{"compound": "amorphous InGaZnO4 of low density (5.24 g/cm³)", "system": "hydroxyl's O at interstitial H (charge +1)", "method": "r2SCAN with half a core hole", "remark": "such values missed their lab check; a learned potential made the glass; some sites aren't minima in HSE06; some sites include a lasting rearrangement of the glass", "shift of the intensity-weighted mean energy of the oxygen K-edge absorption from the same atom's defect-free value, averaged across the 3 sites where the absorber is bound to 1 In and 1 Ga [eV]": 1.53, "shift of the intensity-weighted mean energy of the oxygen K-edge absorption from the same atom's defect-free value, averaged across the 3 sites where the absorber is bound to 1 In and 2 Zn [eV]": 1.22}